Compound & System & Functional & Remark & BDE(0 K) [eV] \\
\hline
reaction GeCl$_{2}$(NH$_{3}$)(g) → GeCl$_{2}$(g) + NH$_{3}$(g) & - & CCSD(T)//ωB97X-D3(BJ) & not checked against measurements & 0.83 \\
reaction Ga(CF$_{3}$)$_{2}$(g) → Ga(CF$_{3}$)(g) + CF$_{3}$(g) & - & r²SCAN-D4//ωB97X-D3(BJ) & not checked against measurements & 1.21 \\
gas-phase dissociation GeMe3(iPr) → GeMe2(iPr) + CH3 & - & ωB97M-V//ωB97X-D3(BJ) & not checked against measurements & 3.44 \\
reaction CHBrI(g) → CHI(g) + Br(g) & - & CCSD(T)//ωB97X-D3(BJ) & not checked against measurements; a ground state's spin is unsure; spin-contaminated & 2.99 \\
gas-phase fragmentation of V(OH) into atomic vanadium and OH & - & r²SCAN-D4//ωB97X-D3(BJ) & not checked against measurements; a ground state's spin is unsure & 4.96 \\
gas-phase dissociation Sn(O)Me → SnO + CH3 & - & CCSD(T)//ωB97X-D3(BJ) & not checked against measurements & 0.39 \\
gas-phase dissociation BMe(OEt) → B(OEt) + CH3 & - & PBE0-D3(BJ)//ωB97X-D3(BJ) & not checked against measurements & 2.61 \\
gas-phase dissociation Ru(allyl)I → RuI + allyl & - & r²SCAN-D4//ωB97X-D3(BJ) & not checked against measurements & 3.21 \\
gas-phase dissociation AlMe(NH2) → Al(NH2) + CH3 & - & B2GP-PLYP-D3(BJ)//ωB97X-D3(BJ) & not checked against measurements & 1.64 \\
gas-phase dissociation GeH3(SiMe3) → GeH3 + SiMe3 & - & CCSD(T)//ωB97X-D3(BJ) & not checked against measurements & 3.26 \\
gas-phase dissociation i-C3F7OCH3 → CH3OCFCF3 + CF3 & parent molecule: heptafluoroisopropyl methyl ether & ωB97M-V//ωB97X-D3(BJ) & not checked against measurements & 3.83 \\
reaction MoO$_{2}$HCl(g) → MoO$_{2}$H(g) + Cl(g) & - & ωB97M-V//ωB97X-D3(BJ) & not checked against measurements & 4.42 \\
the gas-phase dissociation InMe2(OtBu) → InMe(OtBu) + CH3 & - & ωB97M-V//ωB97X-D3(BJ) & not checked against measurements & 2.67 \\
reaction C$_{2}$F$_{5}$COF(g) → CF$_{3}$CFCFO(g) + F(g) & parent molecule: pentafluoropropionyl fluoride & PBE0-D3(BJ)//ωB97X-D3(BJ) & not checked against measurements & 4.38 \\
reaction IrH$_{2}$F(g) → IrHF(g) + H(g) & - & ωB97M-V//ωB97X-D3(BJ) & not checked against measurements; a ground state's spin is unsure & 3.09 \\
reaction SiBr$_{3}$I(g) → SiBr$_{3}$(g) + I(g) & - & ωB97M-V//ωB97X-D3(BJ) & not checked against measurements & 2.93 \\
the gas-phase dissociation Ru(chd)(CO)2 → Ru(chd)(CO) + CO & chd: 1,3-cyclohexadiene & PBE0-D3(BJ)//ωB97X-D3(BJ) & not checked against measurements & 2.00 \\
reaction TaOI$_{2}$(g) → TaI$_{2}$(g) + O(g) & - & r²SCAN-D4//ωB97X-D3(BJ) & not checked against measurements; a ground state's spin is unsure & 8.29 \\
the gas-phase dissociation CF2ClBr → CF2Cl + Br & - & B2GP-PLYP-D3(BJ)//ωB97X-D3(BJ) & not checked against measurements & 2.65 \\
reaction Cr(CO)$_{2}$(g) → Cr(CO)(g) + CO(g) & - & ωB97M-V//ωB97X-D3(BJ) & not checked against measurements; spin-contaminated & 0.45 \\
reaction ZrCl$_{2}$Br$_{2}$(g) → ZrClBr$_{2}$(g) + Cl(g) & - & r²SCAN-D4//ωB97X-D3(BJ) & not checked against measurements & 4.93 \\
the gas-phase dissociation Ir(C4H6) → Ir + 1,3-C4H6 & ligand: butadiene & r²SCAN-D4//ωB97X-D3(BJ) & not checked against measurements; includes a large, rough spin-orbit shift & 2.52 \\
gas-phase dissociation SiH2(PMe3) → SiH2 + PMe3 & - & CCSD(T)//ωB97X-D3(BJ) & not checked against measurements & 1.61 \\
the gas-phase dissociation In(NH3) → In + NH3 & - & CCSD(T)//ωB97X-D3(BJ) & not checked against measurements & 0.23 \\